Q: What does PBE+D3(BJ) give for ordered AlP₀.₇₅As₀.₂₅ (No. 160) (remark: doubtful: it includes the strain energy of another functional's geometry)?
A: The E_form is -0.53 eV per atom.

Task: estimate the GGA-PBE result for the (100) surface of WMoN2 (Imm2) (7.2 Å film).
Answer: avg. NN distance r_NN 2.126 Å, film thickness t from the outermost nuclear positions 5.616 Å and minimum nearest-neighbour distance 2.070 Å